formula; space group; case; functional; remark; result
MgCNi3; Pm-3m; -2.4% biaxial strain in the (001) plane; PET-OMat-S (machine-learned potential); -; "strain energy per atom 15.47 meV per atom; avg. in-plane stress (+ = tension) -9.871 GPa"
zinc-blende CdSe; F4̄3m; -2.4% uniaxial deformation along [001]; MACE-MPA-0 (machine-learned potential); -; "strain energy per atom 0.988 meV per atom; uniaxial stress (tension positive) -0.420 GPa"
rock-salt TiC; Fm3̄m; [110], [001] shear strain component = +2.25%; MACE-MPA-0 (machine-learned potential); -; "strain energy per atom 2.878 meV per atom; shearing stress (τ) 4.029 GPa"
B1 Ga1 N1 P1; P3m1; -1.5% biaxial strain parallel to (0001); CHGNet 0.3.0 (machine-learned potential); -; "strain energy per atom 3.439 meV per atom; avg. in-plane stress (+ = tension) -2.363 GPa"
Ge1 Pt2 Si1 Ti2; P4̄m2; [001], [110] shear strain component = +4.5%; PET-OMAD-S (machine-learned potential); -; "strain energy per atom 9.179 meV per atom; shearing stress (τ) 3.903 GPa"
B2 N1 P1; P4̄m2; (001) biaxial strain, ε∥ = -1.5%, ε⊥ = 0; PET-MAD-S 1.6+D3(BJ) (machine-learned potential); -; "strain energy per atom 6.714 meV per atom; avg. in-plane stress (+ = tension) -8.591 GPa"
B2 PdCu; -; +1.2% biaxial strain parallel to (001); SevenNet-0 (machine-learned potential); -; "strain energy per atom 0.102 meV per atom; avg. in-plane stress (+ = tension) 0.111 GPa"
Al1 N2 Y1; P3m1; (0001) biaxial strain, ε∥ = +3%, ε⊥ = 0; LDA; -; "strain energy per atom 22.33 meV per atom; avg. in-plane stress (+ = tension) 8.190 GPa"
S1 Te1 Zn2; P3m1; +1% biaxial strain parallel to (0001); Stillinger-Weber (force field); -; "strain energy per atom 2.955 meV per atom; avg. in-plane stress (+ = tension) 1.897 GPa"
C; Fd3̄m; (001) biaxial strain, ε∥ = +2%, ε⊥ = 0; PBEsol; doubtful; strain energy per atom 16.00 meV per atom
beta-Sn; I4₁/amd; (001) biaxial strain, ε∥ = -2.4%, ε⊥ = 0; PET-OMAD-S (machine-learned potential); -; "strain energy per atom 14.34 meV per atom; avg. in-plane stress (+ = tension) -3.858 GPa"
O1 Zn1; F4̄3m; +3% biaxial strain parallel to (111); PBEsol; -; "strain energy per atom 15.52 meV per atom; avg. in-plane stress (+ = tension) 7.080 GPa"
Mg1 O1; -; [110], [001] shear strain component = +1.5%; rigid-ion Morse (force field); -; "strain energy per atom 0.703 meV per atom; shearing stress (τ) 1.577 GPa"
hcp Li; P63/mmc; +3% uniaxial strain along [0001], other dimensions held; MEAM (force field); -; "strain energy per atom 1.519 meV per atom; uniaxial stress (tension positive) 0.753 GPa"
Li2O; Fm-3m; -2% biaxial strain in the (001) plane; LDA; -; "strain energy per atom 5.167 meV per atom; avg. in-plane stress (+ = tension) -5.194 GPa"
Mg3 O4 Zn1; Pm3̄m; -1% biaxial strain parallel to (001); rigid-ion Morse (force field); -; "strain energy per atom 2.024 meV per atom; avg. in-plane stress (+ = tension) -3.538 GPa"
Al1 As1; -; -0.75% biaxial strain parallel to (001); GFN1-xTB (tight binding); -; "strain energy per atom 0.588 meV per atom; avg. in-plane stress (+ = tension) -0.603 GPa"
quartz (SiO₂); P3₁21; (0001) biaxial strain, ε∥ = +2%, ε⊥ = 0; BKS (force field); -; "strain energy per atom 3.009 meV per atom; avg. in-plane stress (+ = tension) 1.813 GPa"
Cu; -; -2.25% biaxial strain parallel to (001); GFN1-xTB (tight binding); -; "strain energy per atom 2.036 meV per atom; avg. in-plane stress (+ = tension) -1.366 GPa"
3C-SiC; F-43m; +4.5% uniaxial strain along [111], other dimensions held; GFN1-xTB (tight binding); -; "strain energy per atom 29.25 meV per atom; uniaxial stress (tension positive) 17.78 GPa"
Mg2 O3 Zn1; I4/mmm; (001) biaxial strain, ε∥ = +2.25%, ε⊥ = 0; rigid-ion Morse (force field); -; "strain energy per atom 11.02 meV per atom; avg. in-plane stress (+ = tension) 7.786 GPa"
Pt2 Si1; I4/mmm; [100], [001] shear strain component = +1.12%; SevenNet-l3i5 (machine-learned potential); doubtful: this method may have relaxed the cell to another structure than the given one; "strain energy per atom 0.177 meV per atom; shearing stress (τ) 0.332 GPa"
PtS; P42/mmc; -1.5% biaxial strain in the (001) plane; r²SCAN; -; "strain energy per atom 4.637 meV per atom; avg. in-plane stress (+ = tension) -2.621 GPa"
NaIn; Fd-3m; +2.4% biaxial strain in the (001) plane; MACE-MPA-0 (machine-learned potential); -; "strain energy per atom 1.700 meV per atom; avg. in-plane stress (+ = tension) 0.447 GPa"